DFT results

r²SCAN on r²SCAN+rVV10 geometries run on SiO2(101) (α-cristobalite, OSiMe3: 2.4 nm⁻², OH: 2.4 nm⁻²), Zr atom (in a molecule with no bond to the surface; bonded to 3 N and 5 C) of intact adsorbed ZrCp(NMe2)3, surface coverage 0.61 nm⁻² (remark: one of several forms of this termination) finished: Bader charge of Zr (ground state) = 2.27 e, Bader charge of Zr (with the core hole, counting its charge) = 2.14 e, adsorbate's gain of Bader electrons with the core hole (which overstates the charge transfer) = 0.05
r²SCAN run on WN (Pm-3m, no. 221), substitutional Zr impurity at the W site (Zr_W) finished: Bader charge of Zr = 1.91 e, magnetic moment of Zr = 0 μB, relaxation volume = 5.1 Å³, shortest Zr-N distance = 2.14 Å